Q: What does r2SCAN+rVV10 with HSE06 band edges give for NbRu(110) deposited on B₄C(010) (remark: this method failed a lab check: a barrier's change between two metals on one substrate)?
A: The electron barrier is 2.24 eV and the hole barrier is 1.55 eV.

Q: What does r2SCAN with hybrid band edges give for the a-Ta₀.₆Ti₀.₄O₁.₉₇N₀.₂₂/4H-SiC interface (remark: a learned potential made the glass; this method failed a lab check: barrier for electrons)?
A: The electron barrier is -0.099 eV.

Task: estimate the hybrid DFT (HSE06) result for interfacial germanium impurity on silicon lattice sites, NiSi₂(001) on Si(001) (1.69×10¹⁴ atoms/cm²) (remark: an idealized interface; the same calculation in r2SCAN failed its lab check).
Answer: electron barrier 0.32 eV and hole barrier 0.83 eV

Task: estimate the r2SCAN with HSE06 band edges result for the InGaP₂(001)/W₂B interface (remark: this method failed its lab check).
Answer: electron barrier 0.46 eV and hole barrier 1.27 eV